DFT results

formula & theory & remark & result \\
\hline
cubic KMgH3(110)/cubic NaCl(100) junction, lattice match 2 & r2SCAN+rVV10 & - & ideal work of separation 0.345 J/m^2; shortest interfacial contact distance 2.22 angstrom; interface dipole potential step ΔV 0.322 eV \\
In0.25Ga0.75N/In0.3125Al0.375Ga0.3125N on Mg0.3125Zn0.6875O(0001) & HSE06 + SOC & this method failed a lab check: barrier for holes & valence band offset Ev(In0.25Ga0.75N) − Ev(In0.3125Al0.375Ga0.3125N) 0.113 eV \\
cubic Cu(111)/trigonal Sb2Te(0001) junction & r2SCAN+rVV10 & - & ideal work of separation 1.38 J/m^2; shortest interfacial contact distance 2.66 angstrom; Φ(Cu) − Φ(Sb2Te) 0.644 eV \\
rhombohedral Sb2Te3(0001)/cubic SrS(100) junction & r2SCAN+rVV10 & - & ideal work of separation 0.324 J/m^2; shortest interfacial contact distance 3.53 angstrom; interface dipole potential step ΔV 0.360 eV \\
rhombohedral InSe(0001)/monoclinic Lu2Si2O7(010) junction & r2SCAN+rVV10 & - & ideal work of separation 0.441 J/m^2; shortest interfacial contact distance 3.05 angstrom; interface dipole potential step ΔV 0.0323 eV \\
orthorhombic Ni2Si(001)/orthorhombic TiGe2(111) junction, lattice match 2 & r2SCAN+rVV10 & - & ideal work of separation 2.74 J/m^2; shortest interfacial contact distance 2.29 angstrom; Φ(Ni2Si) − Φ(TiGe2) 0.163 eV \\
trigonal SiTe2(10-10)/monoclinic Al2O3(100) junction & r2SCAN+rVV10 & - & shortest interfacial contact distance 3.21 angstrom; interface dipole potential step ΔV -0.0280 eV \\
MgTa/a-HfO2 stack & r2SCAN with HSE06 band edges & a learned potential made the glass; doubtful & Schottky barrier to the valence band 4.63 eV \\
Fm-3m Al(100) on P-3m1 AgScSe2(10-12) & r2SCAN+rVV10 with HSE06 band edges & this method failed a lab check: a barrier's change between two metals on one substrate & Schottky barrier to the conduction band 0.487 eV; Schottky barrier to the valence band 0.863 eV \\
4H-SiC with an a-Hf0.6Mg0.4O1.6 overlayer & r2SCAN with hybrid band edges & a learned potential made the glass & valence band offset (barrier for holes) 2.30 eV \\
cubic CaS(100) with a tetragonal Ba2SnO4(001) overlayer & r2SCAN+rVV10 with HSE06 band edges & - & valence band offset Ev(Ba2SnO4) − Ev(CaS) -1.62 eV; conduction band offset Ec(Ba2SnO4) − Ec(CaS) -0.593 eV \\
hexagonal MoTe2(0001) with a cubic RbMnF3(111) overlayer & r2SCAN+rVV10 with HSE06 band edges & - & valence band offset Ev(RbMnF3) − Ev(MoTe2) -1.78 eV; conduction band offset Ec(RbMnF3) − Ec(MoTe2) 2.50 eV \\